Calculated properties

Crystal; System; Theory; Remark; Result
Q³ α-cristobalite SiO2(101) surface (4.9 SiOH nm⁻²); band of the O-H stretch of hydrogen-bonded OH bonded to Si (one mode per cell) at the reacting site before the step Zn-O-H* + HfCl4 → Zn-O-HfCl3* + HCl (earlier: ZnMe2 binds at O-H and loses Me as CH4, then H2O replaces the grafted group's Me with OH, releasing CH4), A_cell = 1.6 nm²; GGA-PBEsol; -; bond length averaged over the stretching bonds 1.033 Å
amorphous InGaZnO4 with 6.9 OH per nm²; "band of the C-C stretch of CH3 bonded to C (mixed with the O-C stretch of CH2 bonded to C and O; the higher in wavenumber of 2 such; one mode per cell) at the reacting site after the step O-H* + Si(OEt)4 → O-Si(OEt)3* + EtOH, 1.2 nm² cell"; rev-vdW-DF2; "one small patch, and a learned potential made the glass; the product may have lower forms"; bond length averaged over the stretching bonds 1.520 Å
NH2/NH-terminated β-Si3N4(10-10) (4.5 NH2 nm⁻², 4.5 NH nm⁻²); band of the symmetric N-H stretch of NH2 bonded to Si (one mode per cell) at the reacting site after the step N-H* + Hf(NMe2)4 → N-Hf(NMe2)3* + HNMe2, A_cell = 1.3 nm²; r2SCAN+rVV10; the product may have lower forms; "bond length averaged over the stretching bonds 1.010 Å; Cartesian force constant of the bonded pair projected onto the bond axis 42.2 eV/Å²"
Mo(110) (clean); band of the symmetric N-H stretch of NH2 bonded to two Mo (one mode per cell) at the reacting site before the step NH2* → NH* + H* (earlier: NH2 is adsorbed alone), A_cell = 1.1 nm²; GGA-PBEsol; -; bond length averaged over the stretching bonds 1.027 Å
Si(110) covered with hydrogen except at the reacting site; band of the antisymmetric B-H stretch of BH2 bonded to two Ge (one mode per cell) at the reacting site after the step B2H6(g) → BH3* + BH3(g) (at two bonded surface atoms (bare Ge and bare Ge)), A_cell = 1.3 nm²; r2SCAN+rVV10; the product may have lower forms; "bond length averaged over the stretching bonds 1.192 Å; Cartesian force constant of the bonded pair projected onto the bond axis 22.0 eV/Å²"
otherwise clean Si0.75Ge0.25(001)-2×1; band of the Si-Cl stretch of Cl bonded to Si (one mode per cell) at the reacting site before the step Cl* + H* → HCl(g) (at neighbouring atoms of two dimers in one row (Si-Cl and Si-H)), A_cell = 2.4 nm²; GGA-PBEsol; -; bond length averaged over the stretching bonds 2.096 Å
bare Ru(0001); band of the symmetric N-C stretch of CH3 bonded to N (4 modes per cell) at the reacting site after the step Ti(NMe2)4 → Ti(NMe2)3* + NMe2*, 1.0 nm² cell; rev-vdW-DF2; the product may have lower forms; bond length averaged over the stretching bonds 1.464 Å
hydroxylated α-Al2O3(0001) with a bridging OH density of 15.3 nm⁻²; band of the symmetric Si-C stretch of CH3 bonded to Si (one mode per cell) at the reacting site before the step O-H* + O-SiMe2(NMe2)* → (O)2SiMe2* + HNMe2 (earlier: SiMe2(NMe2)2 binds at O-H and loses NMe2 as HNMe2), A_cell = 1.4 nm²; rev-vdW-DF2; -; bond length averaged over the stretching bonds 1.884 Å
TiN(111) with a full layer of O where the next N would be and H on 1/3 of those O; "band of the symmetric Ti-O stretch of OH bonded to three Ti (mixed with the symmetric Ti-O stretch of O bonded to three Ti; the lower in wavenumber of 2 such; one mode per cell), A_cell = 0.9 nm²"; GGA-PBEsol; an idealized termination; bond length averaged over the stretching bonds 2.129 Å
Ir(111) (clean); band of the Ir-C stretch of CH3 bonded to Ir (one mode per cell) at the reacting site after the step SiMe3* → SiMe2* + Me* (earlier: SiMe3(NMe2) dissociates at its bond to NMe2), A_cell = 1.0 nm²; rev-vdW-DF2; the product may have lower forms; bond length averaged over the stretching bonds 2.128 Å
Rh(111) (clean); band of the Zn-C stretch of CH2 bonded to C and Zn (one mode per cell) at the reacting site after the step ZnEt2 → ZnEt* + Et*, A_cell = 1.0 nm²; GGA-PBEsol; the product may have lower forms; bond length averaged over the stretching bonds 1.956 Å
hydroxylated monoclinic HfO2(-111), with 2.3 terminal OH and 2.3 bridging OH per nm²; "band of the symmetric Hf-O stretch of OH bonded to two Hf (mixed with the symmetric Hf-O stretch of O bonded to two Hf; 3 modes per cell) at the reacting site before the step (O)2HfCl2* + H2O → (O)2HfCl(OH)* + HCl (earlier: HfCl4 binds at O-H and loses Cl as HCl, then the grafted group loses Cl as HCl to another O-H), 1.3 nm² cell"; GGA-PBEsol; -; bond length averaged over the stretching bonds 2.116 Å
NH2/H-terminated AlN(10-10) (one NH2 on each surface Al, one H on each surface N); band of the Al-N stretch of NH2 bonded to Al (2 modes per cell) at the reacting site before the step N-H* + SiMe3(NMe2) → N-SiMe3* + HNMe2, A_cell = 0.9 nm²; GGA-PBEsol; -; bond length averaged over the stretching bonds 1.843 Å